First-principles data

1. Cd2TeS (space group I-42d), (001) surface: r2SCAN+rVV10 surface energy 0.5 J/m²